* Au₃Mg₂Pd₃ (Pmmm, no. 47): r2SCAN plasma frequency 5.35 eV, root-mean-square Fermi velocity 9.74 ×10⁵ m/s, ρ·λ 17.4 ×10⁻¹⁶ Ω m², lowest plasma frequency ω_p 4.81 eV, maximum Drude plasma frequency 5.74 eV, resistivity × MFP along the best axis 15.2 ×10⁻¹⁶ Ω m²
* I₂SiTm₂ (R3̄m, no. 166): r2SCAN+rVV10 shifted to the HSE06 gap refractive index n (λ → ∞) 3.47, ε_∞ 12.0, n at 589 nm 2.57, long-wavelength birefringence 0.982, refractive-index anisotropy at 589 nm 0.791, threshold energy for direct absorption of 1 per micrometer 0.91 eV
* ordered Ir₂ZnSn₀.₅Ge₀.₅ (P4/mmm, no. 123): r2SCAN spectral extent of optical hyperbolicity 0.00 eV, mean interband ε″ (800–2500 nm) 16
* C₅H₆N₂O₄ (C2/c, no. 15): HSE06 theoretical minimum direct band gap 4.85 eV, theoretical band gap in the presence of spin-orbit coupling 4.85 eV
* C₁₂H₁₀N₂O₄SZn (C2/c, no. 15): r2SCAN with spin–orbit coupling r2SCAN E_g w/ SOC 2.52 eV
* Pd4InGe (Pnma): r2SCAN volume 16.1 Å³ per atom
* Cr₂Na₃PdSe₆ (C2/m, no. 12): r2SCAN mean Na Bader volume 9.5 Å³, mean Pd Bader volume 16.4 Å³, mean Cr Bader volume 10.9 Å³, mean Se Bader volume 30.8 Å³
* La₂Rh (Pnma, no. 62): r2SCAN plasma frequency 2.81 eV, root-mean-square Fermi velocity 3.27 ×10⁵ m/s, ρ·λ 21.7 ×10⁻¹⁶ Ω m², lowest plasma frequency ω_p 2.67 eV, maximum Drude plasma frequency 3.07 eV, resistivity × MFP along the best axis 17.5 ×10⁻¹⁶ Ω m²
* O₈Pb₂Ti₃ (C2/m, no. 12): r2SCAN+rVV10 G-modulus 40.8 GPa, modulus of elasticity in tension 107 GPa, negative ratio of transverse to axial strain 0.31, crystal density 6.43 g/cc, K 82.3 GPa, A_U 1.7
* CCsNSe (Pnma, no. 62): r2SCAN+rVV10 energy separation between the two highest valence bands 0.00 eV
* Ba₂InSr (P4mm, no. 99): r2SCAN N_5d(E_F) of Ba in states/(eV·Ba atom) 0.30, N_4d(E_F) of Sr in states/(eV·Sr atom) 0.24, N_5s(E_F) of In in states/(eV·In atom) 0.028, N_5p(E_F) of In in states/(eV·In atom) 0.44
* BaMg₂Si₂ (P4/nmm, no. 129): r2SCAN ε″ (interband, 0.5 eV) 22, ε″ (interband, 0.75 eV) 5.9, ε″ (interband, 1 eV) 5.9, ε″ (interband, 1.25 eV) 7.7, ε″ (interband, 1.5 eV) 11, ε″ (interband, 2 eV) 15